## the aqueous cleavage of the Si-O bond of Si(OSiH3)2(NH2)-OSiH3 (a cluster model of silicon oxynitride) by H3PO4, 3 further explicit waters, etchant at 1 mol/L, a second alternative to the lowest path found, associative path
PBE0-D3(BJ)/SMD//B3LYP-D4 results
remark: this method missed its lab check
Gibbs energy barrier at 25 °C (largest rise from the reactants or any minimum reached first): 55.0 kJ/mol

## aqueous cleavage of the Si-O bond of SiF-O at a bridgehead of the cage Si(OSiH2O)3SiH (a cluster model of SiO2) by HF with H3O⁺, 1 M pre-complexed etchant, +3 explicit H2O, associative route
ωB97M-V/C-PCM//B3LYP-D4 results
remark: this method missed its lab check
Gibbs energy barrier at 25 °C (largest rise from the reactants or any minimum reached first): 88.5 kJ/mol
log10 of the Eyring rate per bond in s⁻¹ (25 °C, 1 mol/L of preassociated etchant): -2.7

## the aqueous cleavage of the Si-O bond of SiF3-OSi(OH)3 (a cluster model of SiO2) by OH⁻, 4 further explicit waters, etchant at 1 mol/L, associative path
r2SCAN-D4/SMD//B3LYP-D4 results
remark: this method missed its lab check
Gibbs energy barrier at 25 °C (largest rise from the reactants or any minimum reached first): 57.0 kJ/mol
log10 of the Eyring rate per bond in s⁻¹ (25 °C, 1 mol/L of etchant): 2.8

## aqueous-phase H₂O₂/NH₃ oxidation of the Si–Si bond in a SiH₂(SiH₃)-SiH₃ cluster representing silicon, +3 explicit H2O, [etchant] = 1 mol/L, preassociated, alternative to the lowest path, stepwise oxidation
PBE0-D3(BJ)/SMD//B3LYP-D4 results
remark: this method missed its lab check; rough, as a constrained structure stands in for a saddle
Gibbs energy barrier at 25 °C (largest rise from the reactants or any minimum reached first): 79.9 kJ/mol

## cleavage of the Zn–O bond in the Zn(OH)(H₂O)₂–OZn(OH)(H₂O)₂ cluster (a model of In, Ga, Zn or Sn oxide, e.g. IGZO or ITO) by aqueous H₂PO₄⁻, 3 additional explicit waters, etchant concentration 1 mol/L, via initial coordination of the entering group to the metal
ωB97M-V/SMD//B3LYP-D4 results
remark: this method missed its lab check; the metal has fewer neighbors than in many solids, so may react far more easily than its film; the metal may hold too few waters; ωB97M-V's barriers on metals are below measured ones; forms with a further bridge, which can be much lower, were left out
Gibbs energy barrier at 25 °C (largest rise from the reactants or any minimum reached first): 21.8 kJ/mol
log10 of the Eyring rate per bond in s⁻¹ (25 °C, 1 mol/L of etchant): 9.0

## the aqueous oxidation of the Si-Si bond of SiH(OH)-Si on an edge of a ten-atom cage cut from silicon and capped with H, as on a (100) face (a cluster model of silicon) by H2SO5, 3 further explicit waters, etchant at 1 mol/L, its parts already together, multistep oxidation
ωB97M-V/SMD//B3LYP-D4 results
remark: this method missed its lab check
Gibbs energy barrier at 25 °C (largest rise from the reactants or any minimum reached first): 104.0 kJ/mol
log10 of the Eyring rate per bond in s⁻¹ (25 °C, 1 mol/L of preassociated etchant): -5.4

## Si-O bond breaking by H₂F₃⁻(aq) in SiO₂ modeled as a Si(OSiH₃)₂(OH)-OH cluster, extra explicit waters: 3, etchant: 1 M, mechanism: associative, path: alternative to the lowest found
ωB97M-V/SMD//B3LYP-D4 results
remark: this method missed its lab check
Gibbs energy barrier at 25 °C (largest rise from the reactants or any minimum reached first): 47.6 kJ/mol

## the aqueous cleavage of the Y-O bond of Y(OH)F(H2O)-OY(OH)2(H2O) (a cluster model of Y2O3) by HCl, 3 further explicit waters, etchant at 1 mol/L, its parts already together, an alternative to the lowest path found, a path on which the metal first binds the new group
ωB97M-V/SMD//B3LYP-D4 results
remark: this method missed its lab check; the metal has fewer neighbors than in many solids, so may react far more easily than its film; the metal may hold too few waters; ωB97M-V's barriers on metals are below measured ones; forms with a further bridge, which can be much lower, were left out
Gibbs energy barrier at 25 °C (largest rise from the reactants or any minimum reached first): 65.2 kJ/mol